When (Mg, Nb) co-doped monoclinic HfO₂ (P21/c) with 3.12% Mg and 6.25% Nb on the cation sites (stress-free, Hf₂₉Nb₂MgO₆₄ SQS supercell, one configuration) is calculated with r²SCAN+rVV10 (remark: not checked against measurements), the mean optical permittivity is 4.67.
When (Sr, Nb)-codoped t-Hf₀.₅Zr₀.₅O₂ (P42/nmc) with dopants on 6.25% and 12.5% of cation sites, respectively (stress-free, Hf₁₃Zr₁₃Nb₄Sr₂O₆₄ SQS supercell, one configuration) is calculated with r²SCAN+rVV10 (remark: not checked against measurements; the tetragonal cell is distorted, and is tetragonal only on average), the mean optical permittivity is 4.92.